Calculated properties

Crystal, Case, Method, Remark, Result
α-cristobalite SiO2(101) with 4.9 single silanols per nm², "band of the antisymmetric In-O stretch of OH bonded to In (one mode per cell) at the reacting site before the step In-O-H* + HfCl4 → In-O-HfCl3* + HCl (earlier: InMe3 binds at O-H and loses Me as CH4, then H2O replaces the grafted group's Me with OH, releasing CH4 (twice)), 1.6 nm² cell", PBEsol, "not checked against measurements; rough, from few k-points", "infrared intensity (per cell, summed over both in-plane directions) 100 km/mol"
m-HfO2, "Ti–Lu complex (Ti_Hf–Lu_Hf), charge +1, spin 1, about C1 symmetry, nucleus: Ti with 7 O at 1.82 to 2.22 Å, part of the defect, 2.08 Å from the atom with the most spin", HSE06, "transition-metal guests' couplings missed their lab check; the orbital term is left out, and may be large", axial ⁴⁷Ti hyperfine coupling b (A∥ = a + 2b) -0.13 MHz